{"formula": "Ta₂AgAl₃", "sg": "No. 194", "xc": "r2SCAN meta-GGA", "states at the Fermi level per eV per atom of its element (Ta 5d)": 0.40, "states at the Fermi level per eV per atom of its element (Ag 4d)": 0.032, "states at the Fermi level per eV per atom of its element (Al 3p)": 0.065}
{"formula": "Y₅Fe₂Bi", "sg": "No. 140", "xc": "r2SCAN meta-GGA", "sizes of spin moments (with spin-orbit coupling, Fe) [μB]": 2.63}
{"formula": "RhPt₃Ga₂", "sg": "No. 26", "xc": "r2SCAN meta-GGA", "reflectance (450 nm) [%]": 53, "reflectance (550 nm) [%]": 57, "reflectance (633 nm) [%]": 62, "reflectance (650 nm) [%]": 62}
{"formula": "LaYCo", "sg": "P21/m", "xc": "r2SCAN meta-GGA", "interband ε2 (3 eV)": 15, "interband ε2 (5 eV)": 5.2}